First-principles data

rubidium lanthanum cerium sulfide Rb₄LaCe₃S₈ (R-3m) by r²SCAN+rVV10 → in-plane (ab) electron effective mass 3.4 m_0, me* along c 2.1 m_0